G0W0 from r2SCAN (with r2SCAN's spin-orbit coupling added) gives I2OSr2 (No. 72) a smallest direct bandgap in single-shot GW (G₀W₀) with spin–orbit effects of 5.07 eV and a calculated difference between the direct and fundamental band gaps (G0W0+SOC) of 0.00 eV.
r2SCAN+rVV10 gives BrScSe (No. 59) a heat of formation of -1.96 eV atom⁻¹.
r²SCAN predicts that Hf7Ge2N10 (P-3m1) has a volume per atom of 11.8 A^3/atom.
r²SCAN gives the (111) surface of WMoB4 (Pmmn) a surface energy of 3.34 J m⁻².
an optimally tuned hybrid (PBE-based) gives In2N4W (No. 227) a tuned short-range exact-exchange admixture of 13.9 % and a spread of the Wannier function used for tuning of 2.15 Å².
r2SCAN+rVV10 gives the (110) surface of Zr2Co2SnTe (I-42d) (no spin) a workfunction of 3.94 eV.
r²SCAN gives ScSe2 (C2/m) a volume per atom of 24.5 A^3/atom.
r²SCAN gives B2Ca2O5 (No. 14) (remark: without LO-TO splitting) an ω_max(Γ) of 1495 cm^-1.
strained cells' stresses (r2SCAN) gives HgS (No. 15) (temperature: 600, bands: hse06, carriers: electrons, doping: 19) a longitudinal modulus M passed to AMSET of 33 GPa.
Boltzmann equation in r2SCAN+rVV10, with I's mass set to 35.5 gives I2In2MgSe2 (No. 166) (temperature: 300, mass of: I, mass: 35.5) a directionally averaged κ_L at 300 K from the r2SCAN phonon BTE with one element's mass altered of 5.25 W/m·K, a lattice thermal conductivity along the most conductive direction at 300 K (BTE, r2SCAN, atomic mass of one element changed) of 7.59 W/m·K, a lattice thermal conductivity along the least conductive direction at 300 K (BTE, r2SCAN, one element's atomic mass modified) of 0.57 W/m·K, a κ_lat anisotropy ratio (max/min) at 300 K from the r2SCAN phonon BTE with mass substitution on a single element of 13.41, a κ_lat (avg., isotopically pure, 300 K, r2SCAN-BTE, mass of one element modified) of 5.31 W/m·K and an average phonon linewidth-to-frequency ratio at 300 K from the r2SCAN Boltzmann transport equation with the mass of one element modified of 1.70 %.
Boltzmann equation in PET-MAD, on a structure that the potential relaxed and DFT didn't gives Cu3O4V (No. 62) (temperature: 300) a MLIP-predicted mean relative line width of the phonon modes at 300 K from the Peierls-Boltzmann equation of 13.67 %.
HSE gives CsGe7P15 (No. 160) a calculated band gap E_g of 1.38 eV.
GGA-PBEsol predicts that Si2Tc4Y (No. 65) has a net spin moment of 0.00 μ_B/atom.
r2SCAN+rVV10 gives Be8SnTe10 (P2221) a calculated density of 5.23 g/cm³, an energy relative to competing phases of 23 meV/atom and a cohesive energy E_c of 3.53 eV atom⁻¹.
r2SCAN+rVV10 gives PdPtP4 (P21/c) a volume per atom of 15.6 A^3/atom.
GGA-PBEsol gives Au2InPt2SnTh2 (No. 164) a net spin moment of 0.00 μ_B/atom.